- tetragonal ordered Mg0.5Cd0.5S [No. 115]: rVV10 volume per atom 24 Å³ per atom